Relaxed structures from a DFT study of SiH3(NiPr2) adsorbed on bare Cu(100)

They can include metastable forms and reference structures, such as a clean host or a free molecule. Learned potentials proposed many of the starting structures, and made any amorphous part.

A slab (C6Cu64H17NSi), relaxed in r2SCAN+rVV10 with the first 32 atoms held:
89
Lattice="10.07 0 0 0 10.07 0 0 0 26" pbc="T T F"
Cu 1.259 1.259 5
Cu 3.776 1.259 5
Cu 6.294 1.259 5
Cu 8.811 1.259 5
Cu 1.259 3.776 5
Cu 3.776 3.776 5
Cu 6.294 3.776 5
Cu 8.811 3.776 5
Cu 1.259 6.294 5
Cu 3.776 6.294 5
Cu 6.294 6.294 5
Cu 8.811 6.294 5
Cu 1.259 8.811 5
Cu 3.776 8.811 5
Cu 6.294 8.811 5
Cu 8.811 8.811 5
Cu 0 0 6.78
Cu 2.518 0 6.78
Cu 5.035 0 6.78
Cu 7.553 0 6.78
Cu 0 2.518 6.78
Cu 2.518 2.518 6.78
Cu 5.035 2.518 6.78
Cu 7.553 2.518 6.78
Cu 0 5.035 6.78
Cu 2.518 5.035 6.78
Cu 5.035 5.035 6.78
Cu 7.553 5.035 6.78
Cu 0 7.553 6.78
Cu 2.518 7.553 6.78
Cu 5.035 7.553 6.78
Cu 7.553 7.553 6.78
Cu 6.317 1.236 8.605
Cu 1.241 1.277 8.576
Cu 3.784 1.255 8.569
Cu 8.804 1.255 8.57
Cu 1.248 3.776 8.578
Cu 3.787 3.773 8.575
Cu 6.309 3.775 8.556
Cu 8.803 3.773 8.56
Cu 1.26 6.29 8.577
Cu 3.77 6.291 8.564
Cu 6.29 6.299 8.559
Cu 8.818 6.291 8.562
Cu 1.258 8.806 8.556
Cu 3.782 8.818 8.579
Cu 6.291 8.829 8.605
Cu 8.8 8.823 8.579
Cu 2.473 0.006 10.297
Cu 2.527 2.519 10.289
Cu 5.066 2.544 10.319
Cu 2.52 5.033 10.312
Cu 5.037 5.039 10.298
Cu 0.002 5.054 10.314
Cu 7.543 5.062 10.294
Cu 5.026 7.525 10.304
Cu 7.556 7.524 10.305
Cu 2.518 7.559 10.304
Cu 10.068 7.555 10.297
Cu 0.034 10.053 10.303
Cu 10.06 2.531 10.361
Cu 7.558 2.557 10.42
Cu 4.926 10.038 10.389
Cu 7.642 10.007 10.416
H 8.835 2.743 11.433
Si 6.252 1.223 11.936
H 5.18 0.016 12.015
H 7.465 0.113 12.053
H 6.853 3.676 12.723
H 4.533 4.239 13.27
H 3.63 0.44 13.532
N 6.004 1.952 13.466
C 6.455 3.337 13.69
C 5.304 4.273 14.045
H 3.373 2.086 14.114
H 5.671 5.299 14.117
H 5.867 9.305 14.102
C 3.829 1.126 14.359
H 8.433 2.782 14.362
C 5.332 1.28 14.595
C 7.601 3.408 14.693
H 7.96 4.436 14.783
C 5.987 10.013 14.926
H 4.844 4.017 15.003
H 7.054 0.068 15.115
H 3.342 0.724 15.25
H 5.466 1.935 15.461
H 7.291 3.076 15.687
H 5.523 9.571 15.81

A slab (C6Cu64H17NSi), relaxed in r2SCAN+rVV10 with the first 32 atoms held:
89
Lattice="10.07 0 0 0 10.07 0 0 0 26" pbc="T T F"
Cu 1.259 1.259 5
Cu 3.776 1.259 5
Cu 6.294 1.259 5
Cu 8.811 1.259 5
Cu 1.259 3.776 5
Cu 3.776 3.776 5
Cu 6.294 3.776 5
Cu 8.811 3.776 5
Cu 1.259 6.294 5
Cu 3.776 6.294 5
Cu 6.294 6.294 5
Cu 8.811 6.294 5
Cu 1.259 8.811 5
Cu 3.776 8.811 5
Cu 6.294 8.811 5
Cu 8.811 8.811 5
Cu 0 0 6.78
Cu 2.518 0 6.78
Cu 5.035 0 6.78
Cu 7.553 0 6.78
Cu 0 2.518 6.78
Cu 2.518 2.518 6.78
Cu 5.035 2.518 6.78
Cu 7.553 2.518 6.78
Cu 0 5.035 6.78
Cu 2.518 5.035 6.78
Cu 5.035 5.035 6.78
Cu 7.553 5.035 6.78
Cu 0 7.553 6.78
Cu 2.518 7.553 6.78
Cu 5.035 7.553 6.78
Cu 7.553 7.553 6.78
Cu 1.294 1.286 8.584
Cu 3.798 1.286 8.611
Cu 6.292 1.265 8.587
Cu 8.829 1.254 8.557
Cu 1.263 3.782 8.556
Cu 3.792 3.761 8.598
Cu 6.27 3.754 8.608
Cu 8.806 3.778 8.562
Cu 1.245 6.312 8.557
Cu 3.775 6.284 8.563
Cu 6.263 6.257 8.588
Cu 8.796 6.302 8.561
Cu 1.252 8.827 8.564
Cu 3.774 8.813 8.558
Cu 6.303 8.793 8.552
Cu 8.817 8.809 8.569
Cu 0.002 0.005 10.3
Cu 2.515 0.018 10.294
Cu 0.029 2.518 10.295
Cu 7.624 2.504 10.294
Cu 7.53 5.048 10.291
Cu 10.037 5.04 10.278
Cu 2.459 5.1 10.293
Cu 5.033 7.524 10.294
Cu 2.518 7.587 10.286
Cu 7.549 7.555 10.297
Cu 10.069 7.555 10.301
Cu 5.047 9.995 10.277
Cu 7.562 10.065 10.278
Cu 2.54 2.586 10.4
Cu 4.965 5 10.417
Cu 5.152 2.404 10.505
H 2.413 2.651 11.984
H 4.987 4.906 12.008
Si 3.711 3.783 12.098
H 5.889 0.117 12.512
H 3.516 0.975 12.459
H 7.177 4.163 12.523
H 7.53 2.415 12.575
N 4.806 2.556 12.831
H 2.955 4.595 13.101
C 7.206 3.28 13.171
C 4.199 1.26 13.267
C 5.223 0.138 13.386
H 4.703 9.248 13.43
C 5.852 3.016 13.811
H 7.964 3.457 13.938
H 5.375 5.128 14.109
H 5.848 0.214 14.279
H 2.599 2.155 14.432
C 3.37 1.388 14.541
H 5.995 2.173 14.489
C 5.427 4.2 14.681
H 2.876 0.438 14.756
H 4.456 4.028 15.145
H 3.991 1.641 15.403
H 6.164 4.342 15.474

A slab (C6Cu64H17NSi), relaxed in r2SCAN+rVV10 with the first 32 atoms held:
89
Lattice="10.07 0 0 0 10.07 0 0 0 26" pbc="T T F"
Cu 1.259 1.259 5
Cu 3.776 1.259 5
Cu 6.294 1.259 5
Cu 8.811 1.259 5
Cu 1.259 3.776 5
Cu 3.776 3.776 5
Cu 6.294 3.776 5
Cu 8.811 3.776 5
Cu 1.259 6.294 5
Cu 3.776 6.294 5
Cu 6.294 6.294 5
Cu 8.811 6.294 5
Cu 1.259 8.811 5
Cu 3.776 8.811 5
Cu 6.294 8.811 5
Cu 8.811 8.811 5
Cu 0 0 6.78
Cu 2.518 0 6.78
Cu 5.035 0 6.78
Cu 7.553 0 6.78
Cu 0 2.518 6.78
Cu 2.518 2.518 6.78
Cu 5.035 2.518 6.78
Cu 7.553 2.518 6.78
Cu 0 5.035 6.78
Cu 2.518 5.035 6.78
Cu 5.035 5.035 6.78
Cu 7.553 5.035 6.78
Cu 0 7.553 6.78
Cu 2.518 7.553 6.78
Cu 5.035 7.553 6.78
Cu 7.553 7.553 6.78
Cu 1.254 1.259 8.564
Cu 3.777 1.258 8.558
Cu 6.298 1.256 8.566
Cu 8.81 1.261 8.568
Cu 1.258 3.78 8.57
Cu 3.776 3.778 8.561
Cu 6.301 3.773 8.563
Cu 8.815 3.772 8.568
Cu 1.269 6.302 8.584
Cu 3.775 6.314 8.601
Cu 6.287 6.305 8.579
Cu 8.813 6.295 8.569
Cu 1.264 8.805 8.578
Cu 3.775 8.792 8.601
Cu 6.283 8.802 8.585
Cu 8.809 8.813 8.571
Cu -0.001 0.002 10.296
Cu 2.52 0.037 10.298
Cu 5.032 0.031 10.301
Cu 7.551 0 10.298
Cu 0.001 2.517 10.304
Cu 2.518 2.515 10.292
Cu 5.033 2.512 10.294
Cu 7.552 2.518 10.304
Cu 0 5.037 10.295
Cu 2.53 5.004 10.311
Cu 5.049 5 10.282
Cu 7.561 5.035 10.292
Cu 7.559 7.552 10.316
Cu 10.053 7.554 10.315
Cu 2.491 7.564 10.4
Cu 5.042 7.553 10.412
H 5.354 7.52 11.996
H 2.152 7.589 11.973
Si 3.755 7.512 12.409
H 5.593 5.456 12.61
H 4.168 3.432 12.726
H 1.042 5.585 12.863
H 1.91 4.071 13.144
H 3.763 8.78 13.193
N 3.754 6.059 13.345
C 4.993 5.277 13.518
H 5.715 3.253 13.561
C 4.754 3.773 13.586
C 1.532 4.973 13.629
C 2.661 5.758 14.296
H 1.621 7.674 14.286
H 0.772 4.682 14.359
H 4.236 3.469 14.498
H 6.061 6.825 14.596
C 5.817 5.767 14.708
H 6.75 5.204 14.79
C 2.119 7.004 14.992
H 3.095 5.125 15.075
H 2.917 7.559 15.487
H 5.265 5.64 15.643
H 1.379 6.716 15.741

A slab (C6Cu64H17NSi), relaxed in r2SCAN+rVV10 with the first 32 atoms held:
89
Lattice="10.07 0 0 0 10.07 0 0 0 26" pbc="T T F"
Cu 1.259 1.259 5
Cu 3.776 1.259 5
Cu 6.294 1.259 5
Cu 8.811 1.259 5
Cu 1.259 3.776 5
Cu 3.776 3.776 5
Cu 6.294 3.776 5
Cu 8.811 3.776 5
Cu 1.259 6.294 5
Cu 3.776 6.294 5
Cu 6.294 6.294 5
Cu 8.811 6.294 5
Cu 1.259 8.811 5
Cu 3.776 8.811 5
Cu 6.294 8.811 5
Cu 8.811 8.811 5
Cu 0 0 6.78
Cu 2.518 0 6.78
Cu 5.035 0 6.78
Cu 7.553 0 6.78
Cu 0 2.518 6.78
Cu 2.518 2.518 6.78
Cu 5.035 2.518 6.78
Cu 7.553 2.518 6.78
Cu 0 5.035 6.78
Cu 2.518 5.035 6.78
Cu 5.035 5.035 6.78
Cu 7.553 5.035 6.78
Cu 0 7.553 6.78
Cu 2.518 7.553 6.78
Cu 5.035 7.553 6.78
Cu 7.553 7.553 6.78
Cu 8.812 3.766 8.549
Cu 1.266 1.251 8.562
Cu 3.798 1.28 8.582
Cu 6.314 1.278 8.59
Cu 8.819 1.254 8.575
Cu 1.263 3.777 8.563
Cu 3.791 3.785 8.596
Cu 6.269 3.772 8.588
Cu 1.248 6.302 8.562
Cu 3.764 6.308 8.565
Cu 6.286 6.274 8.594
Cu 8.792 6.266 8.59
Cu 1.255 8.812 8.578
Cu 3.769 8.829 8.558
Cu 6.297 8.815 8.556
Cu 8.817 8.795 8.564
Cu 0.001 0 10.309
Cu 2.527 0.005 10.303
Cu 5.042 0.006 10.303
Cu 0.045 2.515 10.3
Cu 2.515 2.514 10.297
Cu 2.475 5.046 10.309
Cu 10.065 5.035 10.298
Cu 7.544 7.526 10.302
Cu 10.065 7.546 10.311
Cu 2.518 7.554 10.302
Cu 5.025 7.634 10.293
Cu 7.562 10.031 10.296
Cu 5.04 2.478 10.397
Cu 7.651 2.455 10.367
Cu 7.54 4.987 10.39
Cu 4.961 5.172 10.374
H 7.747 3.707 11.521
H 5.503 2.635 12.039
Si 6.054 4.121 12.044
H 4.602 4.927 11.956
H 5.445 7.003 12.845
H 9.155 4.998 13.381
H 7.121 7.125 13.395
H 7.844 2.925 13.539
N 6.497 4.49 13.653
C 6.094 6.957 13.727
H 3.849 5.326 14.03
C 7.62 3.737 14.242
C 8.878 4.594 14.359
C 5.96 5.615 14.443
H 5.8 7.775 14.388
H 9.713 4 14.734
C 4.522 5.361 14.89
H 8.73 5.432 15.044
H 6.58 5.668 15.341
H 6.36 2.439 15.434
H 4.444 4.412 15.423
H 4.18 6.161 15.55
C 7.235 3.078 15.564
H 8.061 2.465 15.929
H 7.009 3.819 16.335

A slab (C6Cu64H17NSi), relaxed in rev-vdW-DF2 with the first 32 atoms held:
89
Lattice="10.204 0 0 0 10.204 0 0 0 26.3458" pbc="T T F"
Cu 1.276 1.276 5.066
Cu 3.826 1.276 5.066
Cu 6.378 1.276 5.066
Cu 8.928 1.276 5.066
Cu 1.276 3.826 5.066
Cu 3.826 3.826 5.066
Cu 6.378 3.826 5.066
Cu 8.928 3.826 5.066
Cu 1.276 6.378 5.066
Cu 3.826 6.378 5.066
Cu 6.378 6.378 5.066
Cu 8.928 6.378 5.066
Cu 1.276 8.928 5.066
Cu 3.826 8.928 5.066
Cu 6.378 8.928 5.066
Cu 8.928 8.928 5.066
Cu 0 0 6.87
Cu 2.551 0 6.87
Cu 5.102 0 6.87
Cu 7.653 0 6.87
Cu 0 2.551 6.87
Cu 2.551 2.551 6.87
Cu 5.102 2.551 6.87
Cu 7.653 2.551 6.87
Cu 0 5.102 6.87
Cu 2.551 5.102 6.87
Cu 5.102 5.102 6.87
Cu 7.653 5.102 6.87
Cu 0 7.653 6.87
Cu 2.551 7.653 6.87
Cu 5.102 7.653 6.87
Cu 7.653 7.653 6.87
Cu 1.284 1.28 8.671
Cu 3.811 1.279 8.666
Cu 6.367 1.28 8.685
Cu 8.94 1.276 8.69
Cu 1.285 3.83 8.68
Cu 6.368 3.83 8.682
Cu 8.947 3.807 8.685
Cu 3.805 3.85 8.712
Cu 1.286 6.368 8.686
Cu 3.831 6.359 8.716
Cu 6.372 6.372 8.689
Cu 8.93 6.384 8.665
Cu 1.268 8.93 8.671
Cu 3.832 8.923 8.667
Cu 6.385 8.932 8.674
Cu 8.927 8.932 8.687
Cu 7.651 0.002 10.448
Cu 7.644 2.549 10.424
Cu 7.7 5.097 10.43
Cu 10.17 5.121 10.434
Cu 7.653 7.647 10.44
Cu 0.002 7.65 10.432
Cu 2.549 7.684 10.439
Cu 5.111 7.682 10.438
Cu -0.001 10.182 10.445
Cu 2.561 10.176 10.424
Cu 5.101 10.2 10.43
Cu 0.011 2.539 10.498
Cu 5.067 2.523 10.457
Cu 5.216 5.141 10.52
Cu 2.459 5.175 10.537
Cu 2.549 2.509 10.556
H 1.254 2.392 11.577
Si 3.865 3.845 12.09
H 2.658 4.967 12.183
H 4.952 5.044 12.169
H 3.278 1.383 12.88
H 5.569 0.837 13.594
N 4.075 3.132 13.645
H 6.426 4.684 13.808
C 3.612 1.746 13.87
H 4.132 5.884 14.242
C 4.742 0.818 14.321
H 1.58 2.308 14.398
H 4.371 9.988 14.391
H 6.676 3.048 14.46
C 6.187 4.013 14.648
C 2.396 1.688 14.798
C 4.671 3.84 14.801
H 2.033 0.653 14.884
C 3.974 5.176 15.072
H 2.891 5.037 15.201
H 5.141 1.097 15.309
H 6.618 4.452 15.561
H 4.494 3.196 15.679
H 2.638 2.043 15.813
H 4.38 5.64 15.984

A slab (C6Cu64H17NSi), relaxed in vdW-DF2 with the first 32 atoms held:
89
Lattice="10.6168 0 0 0 10.6168 0 0 0 27.4118" pbc="T T F"
Cu 1.327 1.327 5.271
Cu 3.981 1.327 5.271
Cu 6.636 1.327 5.271
Cu 9.289 1.327 5.271
Cu 1.327 3.981 5.271
Cu 3.981 3.981 5.271
Cu 6.636 3.981 5.271
Cu 9.289 3.981 5.271
Cu 1.327 6.636 5.271
Cu 3.981 6.636 5.271
Cu 6.636 6.636 5.271
Cu 9.289 6.636 5.271
Cu 1.327 9.289 5.271
Cu 3.981 9.289 5.271
Cu 6.636 9.289 5.271
Cu 9.289 9.289 5.271
Cu 0 0 7.148
Cu 2.655 0 7.148
Cu 5.308 0 7.148
Cu 7.963 0 7.148
Cu 0 2.655 7.148
Cu 2.655 2.655 7.148
Cu 5.308 2.655 7.148
Cu 7.963 2.655 7.148
Cu 0 5.308 7.148
Cu 2.655 5.308 7.148
Cu 5.308 5.308 7.148
Cu 7.963 5.308 7.148
Cu 0 7.963 7.148
Cu 2.655 7.963 7.148
Cu 5.308 7.963 7.148
Cu 7.963 7.963 7.148
Cu 1.335 1.339 9.048
Cu 3.969 1.338 9.046
Cu 6.641 1.323 9.023
Cu 9.292 1.323 9.027
Cu 3.97 3.974 9.048
Cu 6.64 3.989 9.025
Cu 9.291 3.987 9.027
Cu 1.322 6.636 9.028
Cu 3.984 6.636 9.027
Cu 6.64 6.638 9.031
Cu 9.289 6.638 9.033
Cu 1.321 9.287 9.026
Cu 3.985 9.286 9.025
Cu 6.64 9.285 9.031
Cu 9.288 9.287 9.033
Cu 1.338 3.972 9.05
Cu 5.31 -0.001 10.834
Cu 5.343 2.656 10.827
Cu 10.588 2.655 10.846
Cu 2.654 5.339 10.847
Cu 5.31 5.313 10.848
Cu 2.65 10.585 10.834
Cu -0.001 -0.001 10.853
Cu 7.964 0.001 10.854
Cu 2.655 2.655 10.927
Cu 7.966 2.654 10.851
Cu 0 5.309 10.855
Cu 7.963 5.309 10.856
Cu 0.001 7.962 10.858
Cu 2.655 7.963 10.856
Cu 5.308 7.96 10.853
Cu 7.962 7.963 10.862
H 2.743 2.619 12.799
H 4.971 0.124 13.454
H 5.973 2.727 13.768
H 5.063 4.193 14.162
Si 2.502 2.627 14.31
H 1.246 1.869 14.5
H 4.93 9.31 14.492
C 4.997 10.402 14.494
C 5.696 3.403 14.581
H 2.354 4.055 14.667
H 2.898 0.036 14.829
H 5.968 0.059 14.917
H 6.608 3.877 14.956
N 3.771 1.889 15.219
C 3.823 0.393 15.296
C 4.971 2.641 15.713
H 5.668 1.893 16.098
H 3.928 4.368 16.565
H 3.776 9.424 16.79
C 3.815 10.516 16.76
C 4.61 3.578 16.888
H 4.715 0.214 17.294
H 2.946 0.292 17.291
H 5.51 4.053 17.286
H 4.128 3.018 17.691

A slab (C6Cu64H17NSi), relaxed in rev-vdW-DF2 with the first 32 atoms held:
89
Lattice="10.204 0 0 0 10.204 0 0 0 26.3458" pbc="T T F"
Cu 1.276 1.276 5.066
Cu 3.826 1.276 5.066
Cu 6.378 1.276 5.066
Cu 8.928 1.276 5.066
Cu 1.276 3.826 5.066
Cu 3.826 3.826 5.066
Cu 6.378 3.826 5.066
Cu 8.928 3.826 5.066
Cu 1.276 6.378 5.066
Cu 3.826 6.378 5.066
Cu 6.378 6.378 5.066
Cu 8.928 6.378 5.066
Cu 1.276 8.928 5.066
Cu 3.826 8.928 5.066
Cu 6.378 8.928 5.066
Cu 8.928 8.928 5.066
Cu 0 0 6.87
Cu 2.551 0 6.87
Cu 5.102 0 6.87
Cu 7.653 0 6.87
Cu 0 2.551 6.87
Cu 2.551 2.551 6.87
Cu 5.102 2.551 6.87
Cu 7.653 2.551 6.87
Cu 0 5.102 6.87
Cu 2.551 5.102 6.87
Cu 5.102 5.102 6.87
Cu 7.653 5.102 6.87
Cu 0 7.653 6.87
Cu 2.551 7.653 6.87
Cu 5.102 7.653 6.87
Cu 7.653 7.653 6.87
Cu 1.258 1.296 8.685
Cu 3.836 1.272 8.682
Cu 6.399 1.252 8.711
Cu 8.919 1.273 8.68
Cu 1.264 3.826 8.69
Cu 3.838 3.822 8.686
Cu 6.393 3.824 8.665
Cu 8.92 3.823 8.671
Cu 1.278 6.374 8.687
Cu 3.819 6.374 8.674
Cu 6.373 6.383 8.667
Cu 8.937 6.376 8.671
Cu 1.275 8.922 8.665
Cu 3.833 8.935 8.69
Cu 6.373 8.948 8.716
Cu 8.919 8.938 8.686
Cu 2.505 0.005 10.431
Cu 2.559 2.553 10.425
Cu 0.002 5.124 10.446
Cu 2.554 5.1 10.448
Cu 5.104 5.106 10.43
Cu 7.644 5.132 10.424
Cu 5.094 7.624 10.438
Cu 7.656 7.623 10.438
Cu 2.552 7.659 10.44
Cu 10.203 7.656 10.432
Cu 0.034 10.186 10.434
Cu 5.136 2.578 10.458
Cu 10.192 2.564 10.498
Cu 7.746 10.133 10.535
Cu 4.988 10.164 10.522
Cu 7.655 2.595 10.555
H 8.948 2.723 11.576
Si 6.34 1.259 12.091
H 5.259 0.053 12.17
H 7.551 0.142 12.179
H 6.836 3.75 12.86
N 6.141 1.967 13.649
H 4.543 4.19 13.64
H 3.856 0.331 13.884
C 6.547 3.374 13.86
H 6.201 9.417 14.237
H 8.617 2.907 14.331
C 5.389 4.25 14.342
H 5.714 5.3 14.399
H 3.566 1.954 14.552
C 4.098 1.007 14.719
C 5.611 1.235 14.822
C 7.785 3.49 14.753
H 8.103 4.541 14.826
C 6.362 10.128 15.063
H 7.444 0.102 15.155
H 5.034 3.957 15.342
H 3.714 0.549 15.644
H 5.793 1.882 15.696
H 7.589 3.129 15.775
H 6.005 9.649 15.987

A slab (C6Cu64H17NSi), relaxed in vdW-DF2 with the first 32 atoms held:
89
Lattice="10.6168 0 0 0 10.6168 0 0 0 27.4118" pbc="T T F"
Cu 1.327 1.327 5.271
Cu 3.981 1.327 5.271
Cu 6.636 1.327 5.271
Cu 9.289 1.327 5.271
Cu 1.327 3.981 5.271
Cu 3.981 3.981 5.271
Cu 6.636 3.981 5.271
Cu 9.289 3.981 5.271
Cu 1.327 6.636 5.271
Cu 3.981 6.636 5.271
Cu 6.636 6.636 5.271
Cu 9.289 6.636 5.271
Cu 1.327 9.289 5.271
Cu 3.981 9.289 5.271
Cu 6.636 9.289 5.271
Cu 9.289 9.289 5.271
Cu 0 0 7.148
Cu 2.655 0 7.148
Cu 5.308 0 7.148
Cu 7.963 0 7.148
Cu 0 2.655 7.148
Cu 2.655 2.655 7.148
Cu 5.308 2.655 7.148
Cu 7.963 2.655 7.148
Cu 0 5.308 7.148
Cu 2.655 5.308 7.148
Cu 5.308 5.308 7.148
Cu 7.963 5.308 7.148
Cu 0 7.963 7.148
Cu 2.655 7.963 7.148
Cu 5.308 7.963 7.148
Cu 7.963 7.963 7.148
Cu 4.007 1.327 9.046
Cu 9.266 1.327 9.042
Cu 1.3 1.36 9.039
Cu 1.309 3.981 9.049
Cu 4.004 3.968 9.046
Cu 6.663 3.971 9.016
Cu 9.276 3.972 9.027
Cu 1.334 6.634 9.032
Cu 3.968 6.628 9.018
Cu 6.624 6.645 9.003
Cu 9.304 6.634 9.009
Cu 1.328 9.279 9.004
Cu 3.984 9.294 9.036
Cu 9.278 9.297 9.028
Cu 6.665 1.302 9.063
Cu 6.625 9.323 9.083
Cu 2.586 0.004 10.839
Cu 2.663 2.662 10.834
Cu 5.307 5.324 10.843
Cu 7.951 5.365 10.821
Cu 5.295 7.919 10.85
Cu 7.963 7.917 10.849
Cu 10.615 7.97 10.846
Cu 0.046 10.585 10.836
Cu 5.379 2.702 10.895
Cu 10.606 2.673 10.941
Cu 2.658 5.309 10.867
Cu 0.009 5.357 10.852
Cu 2.653 7.968 10.857
Cu 5.14 10.528 10.938
Cu 8.097 10.478 10.948
Cu 7.951 2.739 11.044
H 9.326 2.772 12.002
H 5.494 0.257 12.629
H 7.738 0.338 12.595
Si 6.556 1.418 12.646
H 7.151 3.881 13.531
N 6.391 2.079 14.243
H 4.876 4.382 14.35
H 4.077 0.446 14.467
C 6.856 3.48 14.506
H 6.44 9.903 14.79
H 8.915 2.924 14.955
C 5.726 4.388 15.037
H 6.088 5.416 15.124
H 3.808 2.039 15.187
C 4.329 1.089 15.315
C 5.857 1.307 15.415
C 8.115 3.519 15.401
H 8.469 4.548 15.505
C 6.61 10.592 15.623
H 7.685 0.145 15.71
H 5.375 4.075 16.024
H 3.955 0.608 16.223
H 6.043 1.923 16.298
H 7.913 3.132 16.404
H 6.26 10.101 16.535
